Simulation summary

According to r2SCAN-D4/SMD//B3LYP-D4, aqueous Si–Si hydrolysis of the silicon model cluster Si(OH)3–SiH3 (extra explicit H2O: 3, medium: pure water, mechanism: associative) (remark: this method missed its lab check) has a ΔG(separated reactants → reactant complex) at 25 °C of 8.9 kJ mol⁻¹, a relative Gibbs energy of TS1 (Si-O formation, 25 °C, separated reactants taken as zero) of 54.7 kJ mol⁻¹, a ΔG(INT1, adduct) at 25 °C relative to separated reactants of 44.9 kJ mol⁻¹, a G(TS2) − G(separated reactants) for Si–Si cleavage with H transfer at 25 °C of 89.8 kJ mol⁻¹, a second-intermediate free energy referenced to the free reactants (bond broken, entering group bonded to the centre, 25 °C) of 57.8 kJ mol⁻¹ and a Gibbs energy ΔG of transition state 3 (involving 3 hydrogen transfers) at 25 °C referenced to the reactants at infinite separation of 55.2 kJ mol⁻¹.